Simulation summary

r²SCAN with semicore states run on a-InGaZnO₄ cooled at a rate of 3 × 10¹² K/s, In atom (bonded to 5 O at 2.04 to 2.28 Å), undefected host, quenched structure no. 5 (remark: such values missed their lab check, which had only other elements; a learned potential made the glass) finished: ¹¹⁵In nuclear quadrupole coupling constant (C_Q) = -235 MHz